Compound  Case  Functional  Remark  Result
Si(110) with a nitrided SiO$_{2}$ layer  Si dangling bond (backed by three Si, a centre of the Pb family) near the interface, 1.0 Å into the Si from interface 2, Fermi level at the VBM of Si, against H2 molecules  HISS  one site in one model; not checked against measurements  defect formation energy with the hydrogen-passivated site as the starting structure, charge +1 1.07 eV; defect formation energy with the hydrogen-passivated site as the starting structure, charge 0 1.21 eV; defect formation energy with the hydrogen-passivated site as the starting structure, charge -1 2.46 eV
Zr–Cs pair (neutral atoms, isolated)  lowest electronic state found, spin-unrestricted  scalar-relativistic r2SCAN  -  N↑ − N↓ at 0.8 Å separation 1; N↑ − N↓ at 0.9 Å separation 3; N↑ − N↓ at 1 Å separation 3; N↑ − N↓ at 1.1 Å separation 3; N↑ − N↓ at 1.2 Å separation 1; N↑ − N↓ at 1.3 Å separation 5
wet-etch step in which HF in water breaks the Si-O bond of the SiO$_{2}$ cluster model Si(OSiH$_{3}$)(OH)$_{2}$-OH  3 further explicit waters, etchant at 1 mol/L, an alternative to the lowest path found, associative path  PBE0-D3(BJ)/SMD//B3LYP-D4  this method missed its lab check  activation free energy at 25 °C (largest rise from the reactants or any earlier minimum) 66.2 kJ/mol
Al(CH$_{3}$)$_{2}$ClF* → Al(CH$_{3}$)$_{2}$F* + Cl* reaction on Al$_{3}$Ta(110)  -  non-spin-polarized r2SCAN+rVV10//rev-vdW-DF2  the same calculation in rev-vdW-DF2 missed its lab check; these minima needn't be the lowest  E$_{a}$ (forward, from the last local minimum before the TS) 0.722 eV; intrinsic reverse barrier from the local minimum adjoining the transition state on the product side 0.092 eV